DFT results

With r2SCAN-L, we obtain for ordered Rb0.5K1.5NaSb (P3m1, #156) a calculated Eg (direct) of 0.689 eV.